Computed values

Within r2SCAN meta-GGA, a periodically ordered alloy containing 1 Mn_Ga per 8 Ga lattice sites in GaAs (F-43m) (neutral Ga7MnAs8 supercell, space group F-43m, (111)[11-2] shear, all other stress components relaxed) (remark: on a k-mesh that may miss the band edges) is found to have a calculated band gap at 0% shear strain (highest occupied to lowest unoccupied level, zero if the dopant adds carriers) of 0.00 eV, a calculated band gap at 1.4% shear strain (highest occupied to lowest unoccupied level, zero if the dopant adds carriers) of 0.00 eV, a calculated band gap at 3.5% shear strain (highest occupied to lowest unoccupied level, zero if the dopant adds carriers) of 0.00 eV, a calculated band gap at 7% shear strain (highest occupied to lowest unoccupied level, zero if the dopant adds carriers) of 0.00 eV, a calculated band gap at 10.5% shear strain (highest occupied to lowest unoccupied level, zero if the dopant adds carriers) of 0.00 eV and a calculated band gap at 14% shear strain (highest occupied to lowest unoccupied level, zero if the dopant adds carriers) of 0.00 eV.
Within HSE06 on r2SCAN geometries, InN (P63mc) (wurtzite structure, in shear on (0001) along [2-1-10], other stresses relaxed) (remark: on a coarse k-mesh that may miss the band edges) is found to have a band gap at the r2SCAN maximum stress of 0.10 eV.